| Compound | Space group | Case | Method | Incompressibility [GPa] |
|---|---|---|---|---|
| Ba₄Mo₁₃O₁₄N₇ | Pmna | - | r2SCAN meta-GGA | 224 |
| Tl₄BaSnTe₄ | R3̄m | - | r2SCAN+rVV10 | 25 |
| PrCr₂Si₂C | P4/mmm | - | DFT (PBE) | 144 |
| ordered Hg₀.₅Cd₀.₅Te | Pbam | - | r2SCAN+rVV10 | 25 |
| LaGdBi | I4/mmm | - | r2SCAN meta-GGA | 53 |
| Li₅EuPb₂ | P4/mmm | - | r2SCAN meta-GGA | 30 |
| stannite Cu2CdSnSe4 | I-42m | - | r2SCAN meta-GGA | 60 |
| CaRh₂P₂ | I4/mmm | - | r2SCAN meta-GGA | 146 |
| NbS | Pnma | non-spin-polarized | r2SCAN meta-GGA | 130 |
| KBSe₃ | Cc | non-spin-polarized | r2SCAN+rVV10 | 22 |
| TaCr₂ | P6₃/mmc | - | r2SCAN meta-GGA | 260 |
| Li₂CaSiO₄ | I4̄2m | - | r2SCAN meta-GGA | 103 |
| Ca₃PbSe₄ | Pm3̄m | - | r2SCAN+rVV10 | 54 |
| CoPd₅P | P4/mmm | - | r2SCAN meta-GGA | 179 |
| MnTiO₄ | I4₁md | - | r2SCAN meta-GGA | 242 |
| Y₃HgGa₅ | P6̄2m | non-spin-polarized | r2SCAN meta-GGA | 78 |